Crystal  Space group  Case  Theory  Result  experimental value
Hf1 Rh2 Y2 (100)  P4/mbm  slab thickness = 13.9 Å  DFT (r2SCAN)  mean nearest-neighbour (NN) spacing 2.721 Å; film thickness t from the outermost nuclear positions 12.99 Å; minimum atomic pair distance r_min 2.565 Å  -
CdCN2  R-3m  (11-20) surface, 15.9 Å film  hybrid DFT (HSE06)  mean nearest-neighbour (NN) spacing 1.497 Å; film thickness t from the outermost nuclear positions 14.25 Å; minimum atomic pair distance r_min 1.220 Å  -
ordered Cd0.5Zn0.5Te  C2  -  DFT (r2SCAN)  calculated widest DOS gap near the Fermi level EF 1.373 eV; calculated highest occupied to lowest unoccupied eigenvalue gap 1.373 eV  -
hexagonal lanthanum sesquioxide  P-3m1  -  DFT (r2SCAN)  a 3.936 Å; lattice constant c 6.125 Å  a = 3.937, c = 6.13 Å (hexagonal)
Ag2 Hg1 S1 Se3 Sn1  Cm  gallium at the mercury position, sublattice concentration 1/4  PET-OMat-S (machine-learned potential)  ΔE_sub -0.66 eV  -
Np1 O5 Se1  P21/m  2D slab, 1L  rVV10  largest single-site spin moment (m_max) 0.775 Bohr magnetons  -
dilithium oxide (110)  Fm-3m  slab thickness = 11.3 Å  SCAN  E_vac − E_VBM 5.20 eV  -
Hf3S2SeTe3  -  neutral Se-on-Te antisite in a sheet, 36-atom cell  TASK  conduction band minimum below the vacuum level 4.23 eV  -